Simulation summary

r2SCAN+rVV10 gives an isolated slab of 4 cation layers cleaved from bulk rutile SnO₂ (P42/mnm) along the (110) plane (2×1 cell, with 2 × (O replaced by NH) on each face per 43 Å² cell) (remark: not checked against measurements) a surface stress σ_s parallel to the 6.40 Å side of the cell (+ tensile, − compressive) of 2.00 N/m, a diagonal component of the surface stress tensor perpendicular to the 6.40 Å lattice vector (tension taken as positive) of -0.29 N/m and a magnitude of the surface shear stress along the 6.40 Å cell edge of 0.00 N/m.